Simulation summary

Calculations on monoclinic VZnO<sub>3</sub> (space group C2/c) with r2SCAN+U yield a calculated lowest direct bandgap of 0.69 eV. With DFT-r2SCAN, we obtain for TiFeP (space group P-62m) a calculated density of 5.97 g/cc, an energy relative to competing phases of -96 meV atom⁻¹, a cohesive energy of 5.24 eV/atom and a density of states at the Fermi energy of 0.42 per eV per atom. Calculations on the (211) surface of LiRh2Si2 (space group P4/mbm) with DFT-PBEsol yield a vacuum work function of 4.5 eV. With DFT-r2SCAN, we obtain for the Fe<sub>i</sub> defect in rhombohedral ordered Hf<sub>0.5</sub>Ti<sub>0.5</sub>N (space group R-3m) a binding energy of a single interstitial Fe atom of -5.44 eV, a lattice volume expansion due to a single iron interstitial of 16.6 Å³ and a difference in total cell magnetic moment (with minus without one interstitial Fe atom) of 0.00 μ_B. Calculations on monoclinic Zr<sub>12</sub>Si<sub>3</sub>O<sub>32</sub>PCl (space group C2) (nonmagnetic calculation) with DFT-r2SCAN yield a calculated density of 5.45 g/cc and a cohesive energy of 6.96 eV/atom. With DFT-HSE06, we obtain for Ca5Ga6O14 (space group Cmc21) a calculated lowest direct bandgap of 4.90 eV, a calculated band gap with SOC of 4.90 eV, a calculated density of 4.10 g/cc and an energy relative to competing phases of -2 meV atom⁻¹. With r2SCAN+rVV10, we obtain for orthorhombic Cd<sub>2</sub>HgTeSe<sub>2</sub> (space group Cmc2<sub>1</sub>) a calculated E<sub>g</sub> of 0.6 eV. With DFT-HSE06, we obtain for monoclinic Zn<sub>2</sub>HgTe<sub>3</sub> (space group Cc) a calculated lowest direct bandgap of 1.44 eV.